Simulation summary

With r2SCAN+rVV10, we obtain for Ba$_6$Ti$_4$O$_{13}$(O$_2$) (P4/nmm, tetragonal) (temperature: 1000, phases: crystal) a volume of the crystal at 1000 K, by ab initio dynamics of 14.55 Å³ per atom.